{"compound": "SrSnO2", "space_group": "Pbca", "method": "PET-MAD, harmonic, on a structure that the potential relaxed and DFT didn't", "frequency of the softest zone-centre optic mode with a machine-learning interatomic potential (negative when imaginary) [cm-1]": 25, "MLIP highest zone-center phonon frequency without the non-analytical correction [cm-1]": 619, "minimum phonon frequency over cell-doubling q-points with a machine-learned interatomic potential (negative values denote imaginary frequencies) [cm-1]": 16, "most negative phonon frequency (MLIP, 0 if no imaginary modes) [cm-1]": 0, "maximum phonon frequency (machine-learning potential) [cm-1]": 624, "⟨ωph⟩ (ML potential) [cm-1]": 254}
{"compound": "Y2Ge", "space_group": "I212121, orthorhombic", "method": "PET-OMat, harmonic, on a structure that the potential relaxed and DFT didn't", "frequency of the softest zone-centre optic mode with a machine-learning interatomic potential (negative when imaginary) [cm-1]": 13, "MLIP highest zone-center phonon frequency without the non-analytical correction [cm-1]": 214, "minimum phonon frequency over cell-doubling q-points with a machine-learned interatomic potential (negative values denote imaginary frequencies) [cm-1]": 3, "most negative phonon frequency (MLIP, 0 if no imaginary modes) [cm-1]": 0, "maximum phonon frequency (machine-learning potential) [cm-1]": 214, "⟨ωph⟩ (ML potential) [cm-1]": 127}